Formula	Symmetry	Case	Functional	Average screening-induced shift of the aluminum 2p3/2 level [eV]
CdAl$_4$As$_4$Se	R3m	element: Al	r2SCAN meta-GGA	0.68
Cu2Al2Te3Se	C2	element: Al	r2SCAN meta-GGA	0.53